DFT results

Formula & System & Theory & Remark & (+3/+1) defect level above E_V of β-Ga₂O₃ [eV] \\
\hline
an O vacancy with added H near the interface of amorphous Al2O3 on β-Ga2O3(-201) & 5.0 Å into the amorphous Al2O3 from interface 1 & DFT-r2SCAN & one site in one model; the passivant doesn't stay bonded at the defect; the same calculation in HSE06 missed its lab check & 2.21 \\